Computed values

KHgCl3 [Pm-3m]; r²SCAN; average volume per atom 29.4 Å^3/atom
Cr2LiNdO6 [Pmc2_1, No. 26]; PBE+U; average volume per atom 10.8 Å^3/atom
CaCoGe2 [Immm]; PBE; average volume per atom 18.3 Å^3/atom
NbO4Ru [Cmmm, No. 65], pressurized to 15 GPa; PBE; average volume per atom 10.8 Å^3/atom